Calculated properties

Crystal  Symmetry  Theory  Electron effective mass [electron masses]
As4S3Te3  Cm  r2SCAN+D3(BJ)  0.16